Calculated properties

DFT-HSE06 predicts that a Si dangling bond (backed by three Si, a centre of the Pb family) near the interface of nitrogen-incorporated SiO$_{2}$ on Si(001) (1.0 Å on the silicon side of interface no. 1) (remark: one site in one model; this method missed its lab check) has an isotropic Si-29 hyperfine coupling of the atom with the most spin (charge state 0) of -126.1 MHz.
DFT-HSE06 predicts that a vacancy of Ga in β-Ga2O3 (C2/m) (charge -1, spin 1, on the Ga site with 4 O at a mean 1.84 Å, about C2h symmetry, nucleus: O with 4 Ga at 1.88 to 2.10 Å, 2.74 Å from the atom with the most spin, mean of 4 alike) has a principal ¹⁷O hyperfine value (smallest in size) of 0.15 MHz, a principal ¹⁷O hyperfine value (middle in size) of 0.17 MHz, a principal ¹⁷O hyperfine value (largest in size) of -6.99 MHz and a core-polarization part of the isotropic ¹⁷O hyperfine coupling of 1.85 MHz.
harmonic transition-state theory on optB88-vdW//rev-vdW-DF2 predicts that the surface reaction CH$_{2}$CH_ads → C$_{2}$H$_{2}$_ads + H_ads on single-crystal Ir(211) (remark: the same calculation in rev-vdW-DF2 missed its lab check on barriers) has a log10 of the forward rate constant in s⁻¹ (200 °C) of 6.3, a log10 of the forward rate constant in s⁻¹ (300 °C) of 7.4, a log10 of the forward rate constant in s⁻¹ (400 °C) of 8.2 and a log10 of the backward rate constant in s⁻¹ (300 °C, per site at unit coverages) of 4.4.
DFT-r2SCAN gives Ni substituting for Al at the coincidence interface of NiAl(110) with bcc Ta(110) (substituting on the most open Al site, one antisite atom per 0.70 nm², matched at 2:3 surface cells, rotated by 0°, Ta strained by 0.1% and 0.1%) (remark: not checked against measurements; an idealized interface, with no sites tried inside the Ta) a segregation energy from a substitutional site in bulk NiAl (negative if bound) of -0.33 eV.
PBE0-D3(BJ)/SMD//B3LYP-D4 with no outer waters predicts that the aqueous conversion of [Sc(SO4)(H2O)5]⁺ (pentagonal bipyramidal, singlet, ligand bound by 2 sulfuryl O) to [Sc(SO4)(H2O)6]⁺ (capped trigonal prismatic, singlet, ligand bound by 1 sulfuryl O) (balanced by liquid water; ligand, in any protonation state: sulfate) (remark: not checked against measurements) has a standard Gibbs energy change at 25 °C of 13.7 kJ/mol.
CCSD(T)//ωB97X-D3(BJ) predicts that gaseous PtOCl2 (name: dichlorooxoplatinum) (remark: not checked against measurements; a ground state's spin is unsure) has an adiabatic ionization energy of 9.78 eV, a vertical electron affinity of 3.59 eV and an adiabatic electron affinity of 3.84 eV.
rev-vdW-DF2//r²SCAN+rVV10 predicts that the reaction AlMe3 → AlMe2* + Me* (dissociative adsorption) on bare Mo(110) surface (1.12 nm² surface cell) (remark: not checked against measurements) has an adsorption energy before reaction (negative if bound) of -1.85 eV and a reaction energy (from the separated reactants to the product) of -2.39 eV.
DFT-PBEsol predicts that migration of the Ar interstitial in m-hafnium dioxide (path: the lowest for long-range travel within one plane, charge 0) (remark: not checked against measurements) has a migration barrier of 2.43 eV, a migration volume (positive if pressure raises the barrier) of 8.7 Å³, a slope of the migration barrier with tensile biaxial strain in the (001) plane of -249 meV/% and a slope of the migration barrier with tensile strain under uniaxial stress along [100] of -69 meV/%.
DFT-r2SCAN predicts that the 10 O atoms (those within 4 Å of the defect) at interstitial H (charge -1; as H on metal; nearest metals In at 1.8 Å, In at 2.3 Å, Ga at 3.2 Å, Zn at 3.5 Å and Ga at 3.5 Å) in low-density amorphous structure of InGaZnO$_{4}$ at 5.53 grams per cubic centimetre (remark: not checked against measurements; a learned potential made the glass; usually not the lowest form at this charge; without the cell's charged background, about 0.2 eV higher per unit of positive charge) has a mean initial-state O 1s binding-energy shift (relative to the same atoms without the defect) of -0.23 eV.
r²SCAN+rVV10 gives polar o-HfO$_{2}$ with 18.8% of the cations replaced by Yb and 4.69% of the O sites left vacant as compensation (0 GPa, Hf$_{26}$Yb$_{6}$O$_{61}$ quasirandom supercell, single configuration) (remark: the polar phase is strongly distorted; a more distorted form of the stress-free polar phase is lower) a volume per cation site of 33.74 Å³ and a mean polar displacement of the anions from their fluorite sites of 0.171 Å.
rev-vdW-DF2 gives the band of the Si-H stretch of SiH bonded to two Ge and Si (one mode per cell) at the reacting site after the step SiH2Cl2(g) → SiHCl2* + H* (at the two atoms of one dimer (bare Si and bare Si)) on clean Si0.5Ge0.5(001)-2×1 (cell area 2.5 nm²) (remark: the product may have lower forms) a harmonic wavenumber of 2077 cm-1.
HSE06 on r²SCAN geometries predicts that an In atom (bonded to 6 O; 3.58 Å from the defect) at interstitial H (charge -1; as H on metal; nearest metals In at 1.8 Å, In at 2.1 Å, Ga at 3.3 Å, Zn at 3.4 Å and In at 3.6 Å) in amorphous In-Ga-Zn oxide (In:Ga:Zn = 2:2:1) (remark: such values missed their lab check, which had only other elements; a learned potential made the glass; usually not the lowest form at this charge) has a quadrupole coupling C_Q of ¹¹⁵In of -271 MHz.
harmonic transition-state theory on r²SCAN+rVV10//rev-vdW-DF2 gives Si$_{3}$H$_{8}$* dissociation to SiH$_{3}$SiH$_{2}$* + SiH$_{3}$* over the Ru/Si-terminated CsCl-type RuSi(110) slab (remark: the same calculation in rev-vdW-DF2 missed its lab check on barriers; a bond is so stretched that an adsorbate may be little more than its pieces; the barrier may be too low, as DFT didn't follow the whole path; it probably has a faster way to split) a log10 of the backward rate constant in s⁻¹ (300 °C, per site at unit coverages) of 1.8.
DFT-HSE06 gives interstitial W in wurtzite GaN (P63mc) (charge +3, spin 1/2, about Cs symmetry, nucleus: W with 5 N at 1.97 to 2.49 Å and 1 Ga at 2.40 Å, part of the defect and with the most spin) (remark: transition-metal guests' couplings missed their lab check; much of the isotropic part may be the PAW potential's error; the PAW potential made test molecules' isotropic parts too large; the orbital term is left out, and may be large; the isotropic part lacks core polarization; in a test radical the isotropic part was over 25% off the all-electron value) a principal ¹⁸³W hyperfine value (smallest in size) of -121 MHz, a principal ¹⁸³W hyperfine value (middle in size) of -134 MHz and a principal ¹⁸³W hyperfine value (largest in size) of -216 MHz.
r²SCAN+rVV10 gives (2,4-dimethylpentadienyl)(ethylcyclopentadienyl)ruthenium adsorbed on amorphous Si2N2O with 1.7 NH2, 3.4 OH and 3.4 NH per nm² (adsorbed without dissociation, 0.85/nm²) (remark: one small patch, and a learned potential made the glass; the surface is metastable, as it has a lower form) a net Bader charge on the adsorbate of 0.02 e and a vacuum level shift on adsorption of -0.42 eV.
DFT-r2SCAN gives a near-interface H interstitial at Al$_{2}$O$_{3}$ on GaN(0001) (3.5 Å into the GaN from interface 2, the N face, (000-1), of GaN against Al2O3, bonded to 1 N at charge +1, bonded to 3 Ga at charge -1, Fermi level at the VBM of GaN, against H2 molecules) (remark: one site in one model; its depth differs with its charge; not checked against measurements) a formation energy (charge +1) of -0.70 eV and a formation energy (charge -1) of 4.07 eV.
DFT-HSE06 predicts that Ge at the S position in rhombohedral molybdenum(IV) sulfide (3a site, CN = 3 (Mo), d$_{avg}$ = 2.40 Å) has a distance from the Ge atom to its nearest neighbour, Mo (charge 0) of 2.47 Å, a displacement of the Ge atom from the lattice site (charge 0) of 0.07 Å, a distance from the Ge atom to its nearest neighbour, Mo (charge -1) of 2.54 Å, a displacement of the Ge atom from the lattice site (charge -1) of 0.19 Å, a distance from the Ge atom to its nearest neighbour, Mo (charge -2) of 2.63 Å and a displacement of the Ge atom from the lattice site (charge -2) of 0.31 Å.
DFT-r2SCAN gives the Au-O pair (Au$_{\mathrm{Si}}$–O$_{\mathrm{i}}$) in Si (silicon) (charge 0, Cs symmetry, atom: the defect's O, with 2 Si as neighbours) an on-site force constant (stiffest axis, with all other atoms held) of 55.7 eV/Å², an on-site force constant (middle axis, with all other atoms held) of 2.90 eV/Å² and an on-site force constant (softest axis, with all other atoms held) of 1.42 eV/Å².
DFT-PBEsol gives the band of the Zn-O stretch of OH bonded to Zn (mixed with the torsion of OH bonded to Zn; 4 modes per cell) on hydroxylated (10-10) surface of wurtzite ZnO (3.0 terminal OH/nm², 3.0 bridging OH/nm², 3.0 H$_{2}$O/nm²) (cell area 1.3 nm²) (remark: not checked against measurements) an infrared intensity (per cell, field normal to the surface) of 50 km/mol.
optB88-vdW//rev-vdW-DF2 predicts that the surface reaction CH$_{3}$CHCHC_ads → CH$_{3}$CCHC_ads + H_ads on single-crystal Ni(111) (remark: not checked against measurements) has a reaction energy (each species adsorbed separately) of 0.10 eV.
rev-vdW-DF2 predicts that the reaction SiClI$_{2}$(a) → SiClI(a) + I(a) on IrSi(011), Si termination, b < a < c axis convention has a Si-I distance in the transition state (breaking bond) of 2.85 Å, a magnitude of the transition state's imaginary frequency (rigid slab) of 40 cm-1, a net Bader charge on the adsorbate in the transition state of 0.17 e and a zero-point correction to the forward barrier of -0.01 eV.
r²SCAN+rVV10 gives the reaction Si-O + H2O → Si-OH + H-O of one molecule with one Si-O bond in amorphous SiO$_{2}$ with one OH group per six Si atoms (Si$_{36}$O$_{75}$H$_{6}$ model) (one 1.61 Å bond taken as typical, in a 171° Si–O–Si linkage with 4 O on the attacked Si and 2 Si on the leaving-group O, on reaching the transition state) (remark: the glass is a bond-switching model) a Bader charge of the attacked Si of 3.26 e, a Bader charge of the leaving O of -1.51 e, a Bader charge of the molecule's O of -1.39 e and a Bader charge of the transferred H of 0.66 e.
r²SCAN+rVV10 gives the reaction HfCp(OMe)3 → Hf(C5H5)(OMe)2* + OMe* (HfCp(OMe)3 = (cyclopentadienyl)trimethoxohafnium) at a full inhibitor layer of bis(dimethylamino)dimethylsilane (bound by SiMe2(NMe2)2 → SiC4H12N* + C2H6N*; 1.3 per nm²) on bare W(110) (1.48 nm² cell) (remark: a spectator ligand has slipped on or left its metal; an unconfirmed saddle; the inhibitors move aside, over an unknown barrier) a Bader charge of the reacting Hf atom at the transition state of 2.33 e and a Bader charge of the reacting O atom at the transition state of -1.22 e.
DFT-HSE06 gives Ru in an interstitial position in wurtzite cadmium(II) sulfide a distance from the Ru atom to its nearest neighbour, S (charge +3) of 2.48 Å, a distance from the Ru atom to its nearest neighbour, S (charge +2) of 2.56 Å, a distance from the Ru atom to its nearest neighbour, S (charge +1) of 2.72 Å and a distance from the Ru atom to its nearest neighbour, S (charge 0) of 2.41 Å.
DFT-r2SCAN gives O-deficient, Sr-doped monoclinic Hf$_{0.5}$Zr$_{0.5}$O$_{2}$ (P21/c), 3.12% of cation sites holding Sr and 1.56% of O sites empty for charge neutrality (Zr$_{16}$Hf$_{15}$SrO$_{63}$ SQS supercell, one configuration, matched to the polar phase's (111) plane at -1% biaxial strain, own lowest-energy orientation) (remark: not checked against measurements; the monoclinic phase is strongly distorted) a mean static permittivity (at fixed strain) of 24.5, a static permittivity normal to the film (at fixed strain, with its long axis at about 55° to the film's normal, its twofold axis at about 55° to the film's normal and the normal within its acute angle) of 22.5, a mean optical permittivity of 4.64, a lowest principal static permittivity (at fixed strain) of 16.6, a middle principal static permittivity (at fixed strain) of 23.5 and a highest principal static permittivity (at fixed strain) of 33.5.
r²SCAN+rVV10 predicts that NO adsorbate on a clean TiN(100) substrate (adsorbed without dissociation, 0.86/nm²) has a shortest bond from adsorbate O to surface Ti of 1.95 Å, a shortest bond from adsorbate N to surface Ti of 1.82 Å and a largest change in N-O bond length on adsorption of 0.173 Å.
scalar-relativistic r²SCAN predicts that the He + Co system (two neutral atoms in free space) (pair energy minus the sum of the isolated-atom energies, lowest state found) (remark: not checked against measurements) has an interaction energy (0.25 Å apart) of 759.1 eV, an interaction energy (0.3 Å apart) of 491.4 eV, an interaction energy (0.35 Å apart) of 329.3 eV and an interaction energy (0.4 Å apart) of 227.9 eV.
HISS gives an O vacancy near the interface of amorphous HfO2 on amorphous In2O3 (1.6 Å into the amorphous In2O3 from interface 2, at a site bonded to 4 In) (remark: one site in one model; shallow levels aren't counted; a nearby site is lower; a lower state of another sort isn't counted; a lower structure may be missing) a stable charge across the gap of amorphous In2O3 of 2 e.
B2GP-PLYP-D3(BJ)//ωB97X-D3(BJ) predicts that the gas-phase ion-pair formation e⁻ + WO2H(OiPr) → WO2(OiPr)⁺ + H⁻ + e⁻ (remark: not checked against measurements) has a thermochemical threshold energy at 0 K of 11.23 eV.
r²SCAN+rVV10 gives monoclinic (P21/c) ZrO2 with Y on 3.12% of the cation sites and Ta on 3.12% of the cation sites (stress-free, one quasi-random Zr30YTaO64 cell) a mean Born effective charge of Y of 3.98 e, a mean Born effective charge of Zr of 5.30 e, a mean Born effective charge of Ta of 6.29 e and a mean Born effective charge of O of -2.65 e.
r²SCAN+rVV10//rev-vdW-DF2 gives bond scission in SiI$_{3}$N(C(CH$_{3}$)(NCH(CH$_{3}$)$_{2}$))(CH(CH$_{3}$)$_{2}$)* giving iPr-amd* + SiI$_{3}$* on CoSi(100) with mixed Co/Si termination (iPr-amd: N,N'-diisopropylacetamidinate) (remark: the same calculation in rev-vdW-DF2 missed its lab check; only an estimate, as no saddle converged; the slab's lower magnetic state isn't used) an energy of the transition state relative to the gas-phase reactant of -0.61 eV.
RPBE ΔSCF on r²SCAN+rVV10 geometries gives a surface Ru atom (bonded to 9 Ru, and to I of the adsorbate; 1.2 Å below the adsorbate-free surface's top heavy atom; one of 2 alike) beside intact adsorbed TiI4 on (0001) face of ruthenium with 25% of its hcp hollows filled by oxygen in a 2×2 superstructure (θ = 0.99 nm⁻²) (remark: its lab check passed, but had no case like this; partly dissociated, with a bond stretched by over 18%; at best metastable, as a reacted form is lower; a bond of the surface opens) a core-level Ru 3d5/2 binding energy (from the Fermi level, calibrated to one measured line) of 279.59 eV and a core-level Ru 3d5/2 binding-energy shift (relative to the substrate's own line) of -0.40 eV.